Computed values

r²SCAN+rVV10 run on Cu(111) (clean surface), surface Cu atom (bonded to H and 9 Cu, and to Si of the adsorbate; 0.1 Å above the adsorbate-free surface's top heavy atom) beside the adsorbed product of the step SiH3(NiPr2) → SiH3* + NiPr2*, coverage 1.14 per nm² (remark: the product may have lower forms) finished: interatomic distance between bonded Cu and H atoms = 1.79 angstrom, minimum Cu–Cu bond length = 2.50 angstrom, d_max(Cu–Cu) = 2.61 angstrom, d(Cu–Si_ads) = 2.40 angstrom